When chlorine-assisted activation HI* + Cl* → HCl* + I* on Mo(110) precovered with 8.9 Cl per nm² (slab cell with a surface area of 1.12 nm²) is calculated with harmonic transition-state theory on r2SCAN+rVV10//rev-vdW-DF2 (remark: the same calculation in rev-vdW-DF2 missed its lab check on clean surfaces' barriers; the layer rearranges into a higher form than its reference, and a lower one may exist), the log10 of the backward rate constant in s⁻¹ (300 °C, per site at unit coverages) is 3.9.

We ran optB88-vdW//rev-vdW-DF2 on the reaction CH3C* → CH3* + C* on Si-terminated MnP-type RhSi(011) (axes b < a < c) (remark: the same calculation in rev-vdW-DF2 missed its lab check) and found that its activation barrier from the adsorbed reactant is 1.84 eV.

When a free pair of neutral lithium and calcium atoms (pair energy minus the sum of the isolated-atom energies, lowest state found) is calculated with scalar-relativistic LDA (remark: not checked against measurements), the interaction energy (0.3 Å apart) is 668.9 eV, the interaction energy (0.35 Å apart) is 467.9 eV, the interaction energy (0.4 Å apart) is 335.8 eV, the interaction energy (0.45 Å apart) is 247.5 eV, the interaction energy (0.5 Å apart) is 187.5 eV and the interaction energy (0.6 Å apart) is 116.5 eV.

We ran DFT-PBEsol on Ti3Pd5 (P4/mmm, #123) (r2SCAN-optimized geometry) (remark: the lattice has imaginary phonons at 295 K in one or more functionals) and found that its product ρλ of resistivity and mean free path (constant mean free path, along a) is 11.0 ×10⁻¹⁶ Ω m², its product ρλ of resistivity and mean free path (constant mean free path, along c) is 28.3 ×10⁻¹⁶ Ω m² and its product ρλ of resistivity and mean free path (constant mean free path, from the conductivity's mean over directions) is 13.9 ×10⁻¹⁶ Ω m².

When an O atom (neighbours Ga at 1.82 Å (which has 5 O), Zn at 1.89 Å (4 O), Zn at 1.99 Å (3 O); 2.48 Å from the defect) at an O vacancy (charge 0; the missing O was bonded to 2 Ga and 2 Zn; nearest metals Zn at 1.6 Å, Ga at 1.6 Å, Zn at 2.2 Å, Ga at 2.3 Å and Ga at 3.2 Å) in amorphous oxide of Ga and Zn in the atomic ratio 5:1 is calculated with DFT (r2SCAN) (remark: not checked against measurements; a learned potential made the glass; with the core hole its sign may differ), the initial-state O 1s binding-energy shift (relative to its element's mean in the defect-free film) is -1.17 eV and the initial-state O 1s binding-energy shift (relative to the same atom without the defect) is -0.64 eV.

When the band of the antisymmetric Hf-O stretch of O bonded to three Hf (mixed with the skeletal bend at Hf bonded to Cl and six O; one mode per cell) at the reacting site after the step O-H* + HfCl4 → O-HfCl3* + HCl on HfO2(-111) (monoclinic, hydroxylated, terminal OH 2.3/nm², bridging OH 2.3/nm²) (1.3 nm² per periodic cell) is calculated with r2SCAN+rVV10 (remark: the product may have lower forms), the mean length of the stretching bonds is 2.020 Å, the Cartesian force constant between the bond's two atoms (along the bond) is 9.9 eV/Å² and the share of the named motion in the band is 40 %.

We ran DFT (r2SCAN) on Zr on Si's site next to interstitial H in α-quartz SiO2 (P3221) (charge -1) (remark: such values missed their lab check) and found that its initial-state O 1s binding-energy shift from the perfect crystal (one atom 3.0 Å from the defect's centre) is -1.20 eV, its initial-state O 1s binding-energy shift from the perfect crystal (one atom 3.2 Å from the defect's centre) is -0.77 eV, its initial-state O 1s binding-energy shift from the perfect crystal (one atom 3.6 Å from the defect's centre) is -0.78 eV and its initial-state O 1s binding-energy shift from the perfect crystal (one atom 3.7 Å from the defect's centre) is -1.80 eV.

We ran PBE0-D3(BJ)/SMD//B3LYP-D4 on the aqueous oxidation of the Si-Si bond of SiH(SiH3)F-SiH3 (a cluster model of silicon) by HO2⁻ (3 further explicit waters, etchant at 1 mol/L, an alternative to the lowest path found, multistep oxidation) (remark: this method missed its lab check; rough, as a constrained structure stands in for a saddle) and found that its Gibbs energy barrier at 25 °C (largest rise from the reactants or any minimum reached first) is 44.7 kJ/mol.

We ran r2SCAN+rVV10 on the etch step (*N)3SiF + CHF3(g) → (*N)2SiF2 + *N(CHF2) (CHF3 breaking the Si-N back bond) on amorphous Si3N4 with F and NH surface densities of 4.3 and 4.3 nm⁻², respectively (Si site with initial bond lengths Si-F 1.58 Å and Si-N 1.73, 1.77, 1.80 Å, breaking the 1.73 Å bond, 1.16 nm² cell) (remark: one patch of a glass that a learned potential made; one site of one small amorphous model; the surface is metastable, as it has a lower form) and found that its zero-point correction to the activation barrier (from the adsorbed state) is -0.07 eV, its zero-point correction to the transition-state energy (relative to the separated reactants) is -0.06 eV and its zero-point correction to the adsorption energy before reaction is 0.01 eV.

When the gas-phase reaction InCl2(NEt2) → InCl(NEt2) + Cl is calculated with a collision-limit estimate on ωB97M-V//PBE0-D3(BJ) (remark: not checked against measurements), the log10 of an upper bound on the high-pressure rate constant in s⁻¹ (200 °C) is -22.9, the log10 of an upper bound on the high-pressure rate constant in s⁻¹ (300 °C) is -15.9 and the log10 of an upper bound on the high-pressure rate constant in s⁻¹ (400 °C) is -11.0.

When WOF3 (P212121, #19) is calculated with rev-vdW-DF2 (remark: open d shells are described poorly without a U), the highest phonon frequency, without LO-TO splitting is 771 cm-1, the zero-point energy is 0.059 eV/atom and the vibrational entropy at 298 K per mole of formula units is 114.5 J/(mol K).

When CH3OH* → CH3O* + H* on Rh(111) is calculated with RPBE//rev-vdW-DF2, the activation barrier from the adsorbed reactant is 0.93 eV and the energy of the transition state relative to the gas-phase reactant is 0.91 eV.

We ran transition-state theory on r2SCAN+rVV10 on the reaction OH* + H* → O* + H2(g) (elimination from an adsorbed fragment; the group's H leaves with the other site's H) at two neighbouring top atoms (Ga-OH and Ga-H) on otherwise H-covered GaN(0001) (H on three top atoms in four, 1.05 nm² cell) (remark: not checked against measurements; the surface rearranged as it relaxed) and found that its log10 of the rate constant of crossing the barrier in s⁻¹ (700 °C) is 5.0, its log10 of the rate constant of crossing the barrier in s⁻¹ (900 °C) is 6.2 and its log10 of the rate constant of crossing the barrier in s⁻¹ (1100 °C) is 7.0.

We ran a collision-limit estimate on CCSD(T)//PBE0-D3(BJ) on the gas-phase reaction AlCl3 → AlCl2 + Cl (remark: not checked against measurements) and found that its log10 of an upper bound on the high-pressure rate constant in s⁻¹ (200 °C) is -35.6, its log10 of an upper bound on the high-pressure rate constant in s⁻¹ (300 °C) is -26.4 and its log10 of an upper bound on the high-pressure rate constant in s⁻¹ (400 °C) is -19.9.

We ran DD-PBE0 on r2SCAN geometries on an added Ca atom in a-Si3N4 (q = 0, average of the lowest-energy sites of the cells) (remark: not checked against measurements; a learned potential made the glass; the guest binds to a flaw of the glass in some cells) and found that its solution energy (against a free Ca atom) is -3.68 eV.

When the As(Si)–V(Si) center in C54 TiSi2 (most stable configuration on the diffusion path) is calculated with DFT-PBEsol (remark: a rival form or path lies close; not checked against measurements), the relaxation volume is 0.5 Å³.